DFT (PBE) predicts that CeCoIn5 (P4/mmm) has a formation energy per atom of -0.26 eV/atom. BEEF-vdW gives ScSI (Pmmn) a formation energy per atom of -1.68 eV/atom.